Simulation summary

HfNiAl in #189 / r2SCAN / DOS(E$_F$) (with SOC): 0.31 per eV per atom / E$_{coh}$ (SOC): 5.40 eV atom⁻¹
Nb$_6$WRh in #200 / r2SCAN / Nb 4d PDOS per atom integrated over occupied states: 4.2 / DOS-weighted average of E − E$_F$ over occupied Nb 4d states: -2.05 eV / W 5d PDOS per atom integrated over occupied states: 4.9 / DOS-weighted average of E − E$_F$ over occupied W 5d states: -1.97 eV / Rh 4d PDOS per atom integrated over occupied states: 8.1 / DOS-weighted average of E − E$_F$ over occupied Rh 4d states: -3.06 eV
YNi$_3$Sn$_2$ in #189 / r2SCAN / bulk modulus B: 117 GPa
CuNb2S6 in C2/m / r2SCAN+rVV10 / ε″ (interband, 0.5 eV): 8.2 / ε″ (interband, 0.75 eV): 12 / ε″ (interband, 1 eV): 15 / ε″ (interband, 1.25 eV): 7.3 / ε″ (interband, 1.5 eV): 4.0 / ε″ (interband, 2 eV): 8.8